- silicon dioxide, primary knock-on oxygen atom, α-quartz type, 2-fold Si coordination, 180 atoms per supercell, 0 K, a single 18.8 eV knock-on event about 3° off the stretching direction of one of the atom's bonds, at 43° to the vector to a bonded atom and 109° to the c axis, aimed 1.1 Å wide of the Si atom 1.2 Å downrange: r2SCAN molecular dynamics number of vacant O sites left 1, number of vacant Si sites left 0.00, number of atoms left out of place (interstitial, shifted or on another element's site) 3, number of atoms that took a like atom's site 0.00, final distance of the struck atom from its site 1.9 Å